## monoclinic zirconium oxide, Pb-for-Zr substitution, charge -2, atom: Zr with 7 O at 1.96 to 2.28 Å, 4.0 Å from the defect
r2SCAN results
ground-state Bader charge of Zr: 2.62 e
shift in the QTAIM atomic charge of Zr from its value in the defect-free crystal: -0.04 e